When AgY [No. 63] is calculated with r2SCAN, the transport spin polarization (negative if minority spins dominate) is 0.00 %, the minimum plasma frequency over all directions is 3.41 eV, the largest principal plasma frequency is 3.72 eV, the product of bulk resistivity and electron mean free path is 14.9 10⁻¹⁶ Ω m², the ρ_0λ along the optimal transport axis is 13.5 10⁻¹⁶ Ω m² and the product of bulk resistivity and mean free path along the least favourable axis is 17.0 10⁻¹⁶ Ω m².